DFT results

vdW-DF-cx run on HfIrCuAl [F-43m], (110) surface, 11.0 Å film (remark: doubtful: it includes the strain energy of another functional's geometry) finished: surface energy = 2.13 J/m2
r2SCAN meta-GGA run on CuBC4N4 [P-43m], Cl substituting for Cu, 1 in 4 finished: substitution energy = 3.34 eV
HSE06 hybrid DFT run on AgBaFSe [P4/nmm, no. 129], (100) facet, 4.3-Å-thick slab finished: electron affinity = 2.67 eV
GGA-PBEsol run on KNaZnO2 [C2/c], (001) surface, 8.9 Å film finished: ionization energy = 3.69 eV
PET-OMat-S (machine-learned potential) run on AgCeSi2 [Cmcm, no. 63] finished: volume = 19.4 Å³/atom
HSE06 hybrid DFT run on Nb4NiP [P4/mcc, no. 124] (remark: doubtful: it includes the strain energy of another functional's geometry) finished: formation energy = -0.52 eV/atom
HSE06 hybrid DFT run on RbLiRuF6 [P312] finished: largest spin moment on one atom = 1.220 μB
HISS run on HgSe4Zn3 [P3m1, no. 156], (11-20) facet, 10.1-Å-thick slab finished: ionization energy = 6.36 eV
r2SCAN+D3(BJ) run on NbS7SeSn3 [P3m1, no. 156], In_{Sn} center (site 3 of 3), site fraction 1/9 finished: density of states within about 0.4 eV of the Fermi level = 0.337 states/eV per atom
GGA-PBEsol run on FeTa5 [P4/mmm, no. 123] finished: lowest optical phonon at the zone centre (negative if imaginary) = 63.76 cm⁻¹
SevenNet-0 (machine-learned potential) run on La2AgCu [Pmn21], (100) surface, 9.4 Å film finished: surface energy = 0.65 J/m2
HSE06 hybrid DFT run on ScSb3Se4Te2, sheet (remark: doubtful) finished: ionization energy = 5.98 eV
BEEF-vdW run on Ba2YMoO6 [Fm-3m], (110) surface, 11.8 Å film (remark: doubtful: it includes the strain energy of another functional's geometry) finished: surface energy = 1.25 J/m2
r2SCAN meta-GGA run on BaMoO6W [P312, no. 149] finished: volume = 15.5 Å³/atom
HSEsol run on C5Hf4Zr [I4/m, no. 87], (110) facet, 5.2-Å-thick slab (remark: doubtful) finished: work function = 3.85 eV
GGA-PBEsol run on AgF [P63/mmc, no. 194], v_{F}^0 center, supercell of 36 atoms, under fluorine-rich conditions finished: formation energy = 2.13 eV